With PBE0-D3(BJ)/SMD//B3LYP-D4, we obtain for H2SO4-induced splitting of Zr(OH)3-OZr(OH)3 (ZrO2 model cluster) at its Zr–O bond under aqueous conditions (via initial addition of the incoming ligand to the metal, 1 M etchant as a preformed complex, 3 added explicit waters) (remark: this method missed its lab check; includes the metal's uptake of water; the metal may hold too few waters; forms with a further bridge, which can be much lower, were left out) a free energy of the Zr–O bond-breaking transition state TS4 relative to the isolated reactants at 25 °C of -85.1 kJ mol⁻¹.
Calculations on H3PO4-assisted hydrolysis of the Si–N bond in the silicon nitride cluster model Si(OH)3-NHSi(NH2)3 in aqueous solution (plus 3 explicit H2O, etchant conc. 1 M, proceeding associatively) with LC-ωPBE-D3(BJ)/SMD//B3LYP-D4 (remark: this method missed its lab check) yield a ΔG(separated reactants → TS4) at 25 °C (H transfer with Si–N bond breaking) of 23.7 kJ mol⁻¹ and a free energy of the product complex with respect to the isolated reactants at 25 °C of -47.0 kJ mol⁻¹.
Calculations on the aqueous cleavage of the Si-N bond of SiF3-N(CH3)2 (a cluster model of SiCN) by H3PO4 (3 further explicit waters, etchant at 1 mol/L, associative path) with ωB97M-V/SMD//B3LYP-D4 (remark: this method missed its lab check; no saddle was found, so a constrained structure stands in for it) yield a free energy of the Si–N bond-breaking transition state TS4 relative to the isolated reactants at 25 °C of 2.2 kJ mol⁻¹.
Calculations on the aqueous cleavage of the Si-O bond of Si(NH2)3-OSiH3 (a cluster model of silicon oxynitride) by HF with HCl (3 further explicit waters, etchant at 1 mol/L, its parts already together, associative path) with LC-ωPBE-D3(BJ)/SMD//B3LYP-D4 (remark: this method missed its lab check) yield a TS4 Gibbs energy ΔG referenced to the separate reactants at 25 °C (transfer of hydrogen) of -69.8 kJ mol⁻¹, a free energy of the adduct INT4 relative to the isolated reactants at 25 °C of -69.1 kJ mol⁻¹ and a free energy of the product complex with respect to the isolated reactants at 25 °C of -154.1 kJ mol⁻¹.
Calculations on the silicon nitride wet-etch step in which aqueous H3O⁺ breaks the Si-N bond of the model cluster Si(NH2)2(OH)-NHSiH3 by acid hydrolysis (plus 2 explicit H2O, etchant conc. 1 M, proceeding associatively) with DLPNO-CCSD(T)/CBS//B3LYP-D4 plus ωB97M-V/SMD solvation (remark: this method missed its lab check) yield a Gibbs free energy of the fourth transition state (2 H transfers) relative to the separated reactants at 25 °C of -10.7 kJ mol⁻¹, a free energy of the adduct INT4 relative to the isolated reactants at 25 °C of -87.0 kJ mol⁻¹, a Gibbs energy at 25 °C of the fifth transition state, in which the silicon–nitrogen bond breaks, measured from the separate reactants of -68.5 kJ mol⁻¹ and a free energy of the product complex with respect to the isolated reactants at 25 °C of -126.9 kJ mol⁻¹.
With ωB97M-V/C-PCM//B3LYP-D4, we obtain for SiF3-H with its Si-H bond oxidized by H2O2 and F⁻ in aqueous solution (extra explicit H2O: 3, etchant: 1 M and preassociated, oxidation: multistep) (remark: this method missed its lab check) a ΔG‡(TS4) vs. separated reactants, Si-F forms, H transfer, 25 °C of 19.2 kJ mol⁻¹, a free energy of the adduct INT4 relative to the isolated reactants at 25 °C of 15.1 kJ mol⁻¹, a Gibbs energy of the fifth transition state relative to the separated reactants (H-O forms, Si-H breaks and O-O breaks, 25 °C) of 39.2 kJ/mol and a free energy of the product complex with respect to the isolated reactants at 25 °C of -486.6 kJ mol⁻¹.
Calculations on OH⁻-induced splitting of SiF3-NHCH3 (SiCN model cluster) at its Si–N bond under aqueous conditions (plus 3 explicit H2O, etchant conc. 1 M, proceeding associatively) with DLPNO-CCSD(T)/CBS//B3LYP-D4 plus ωB97M-V/SMD solvation (remark: this method missed its lab check) yield a free energy of the Si–N bond-breaking transition state TS4 relative to the isolated reactants at 25 °C of -58.3 kJ mol⁻¹ and a free energy of the product complex with respect to the isolated reactants at 25 °C of -106.8 kJ mol⁻¹.
Calculations on the aqueous cleavage of the Si-N bond of SiF2-NH in the ring SiF2NH(SiH2NH) (a cluster model of silicon nitride) by water (helped by H3PO4) (3 further explicit waters, etchant at 1 mol/L, associative path) with ωB97M-V/C-PCM//B3LYP-D4 (remark: this method missed its lab check; in ωB97M-V/SMD it lies below a neighboring minimum, so is no barrier from that side) yield a TS4 Gibbs energy ΔG referenced to the separate reactants at 25 °C (transfer of hydrogen) of -30.5 kJ mol⁻¹.